Na2Sr(CO3)2 [R-3] by r²SCAN => me* 0.63 m_e
C12H10N2O4S [P-1] by r2SCAN+rVV10 => hole effective mass along [100] 1.7 m_e